Calculated properties

With LDA, we obtain for cubic CaCu₄In (space group F4̄3m) a density of electronic states g(E) within roughly 0.2 eV on either side of the Fermi level of 0.474 states/eV per atom.